DFT results

## HoB3 in Pmc21
DFT (r2SCAN) results
remark: 4f moments left out
net magnetization: 0.00 μB/atom

## Ga3BAs4 in I-42m, No. 121
DFT (r2SCAN) results
net magnetization: 0.00 μB/atom

## Mg2IrB2 in P4/mbm, No. 127
DFT-PBEsol results
net magnetization: 0.00 μB/atom

## PdHfO4 in Pnc2
DFT (r2SCAN) results
net magnetization: 0.00 μB/atom

## CsCl-type iron monoaluminide, spin-unpolarized
DFT (r2SCAN) results
net magnetization: 0.00 μB/atom

## Hf6NiGaSb in P-6, No. 174
DFT (r2SCAN) results
net magnetization: 0.00 μB/atom

## Th2SnO2 in I4/mmm
DFT (r2SCAN) results
net magnetization: 0.00 μB/atom

## TaRu2Be in Fm-3m
DFT (r2SCAN) results
net magnetization: 0.00 μB/atom

## Zr2AlB2 in P-6m2, No. 187
DFT (r2SCAN) results
net magnetization: 0.00 μB/atom

## Ta5Ga2N in I4/mmm, No. 139
DFT (r2SCAN) results
net magnetization: 0.00 μB/atom

## NH4Li3CaLu3BeF17 in R3
DFT (r2SCAN) results
net magnetization: 0.00 μB/atom

## layered hexagonal MgMoN2
DFT (r2SCAN) results
net magnetization: 0.00 μB/atom

## Hf4Os3Zn in R-3m, No. 166
DFT (r2SCAN) results
net magnetization: 0.00 μB/atom

## BiScHf2O8 in P2, No. 3
DFT-PBEsol results
net magnetization: 0.00 μB/atom

## orthorhombic magnesium silicon nitride in Pna2_1, No. 33
DFT (r2SCAN) results
net magnetization: 0.00 μB/atom

## NdPtAl2 in Cmcm, No. 63
DFT (r2SCAN) results
remark: 4f moments left out
net magnetization: 0.00 μB/atom

## Nb2CP in P63/mmc
DFT (r2SCAN) results
net magnetization: 0.00 μB/atom

## Tl2Ge2O7 in P2_1/c, No. 14
HSEsol results
net magnetization: 0.00 μB/atom

## Ge2Si2O7 in P21
DFT (r2SCAN) results
net magnetization: 0.00 μB/atom

## Ta2W2Re in I4/mmm, No. 139
DFT-PBEsol results
net magnetization: 0.00 μB/atom

## Nd2PtSi3 in P6222
DFT (r2SCAN) results
remark: 4f moments left out
net magnetization: 0.00 μB/atom

## V2ReCo in P4_2/mmc, No. 131
DFT (r2SCAN) results
net magnetization: 0.48 μB/atom

## V3P in I-4
DFT (r2SCAN) results
net magnetization: 0.00 μB/atom

## Ir2HfIn in I4/mmm
DFT (r2SCAN) results
net magnetization: 0.00 μB/atom

## Lu3Zr4O12 in R3
DFT (r2SCAN) results
remark: the magnetic order is undecided
net magnetization: 0.05 μB/atom

## Hf6Al2O in Fm-3m, No. 225
DFT (r2SCAN) results
net magnetization: 0.00 μB/atom

## Hf2Si in I4/mcm
DFT (r2SCAN) results
net magnetization: 0.00 μB/atom

## Sn2GeN4 in Fd-3m
DFT (r2SCAN) results
net magnetization: 0.00 μB/atom

## Sc4VMo7B8C4 in Amm2
DFT (r2SCAN) results
net magnetization: 0.00 μB/atom

## BeSnN2 in Pna2_1, No. 33
DFT (r2SCAN) results
net magnetization: 0.00 μB/atom

## 4H-zinc sulfide
DFT (r2SCAN) results
net magnetization: 0.00 μB/atom

## Sn7GeO16 in Immm, No. 71
DFT (r2SCAN) results
net magnetization: 0.00 μB/atom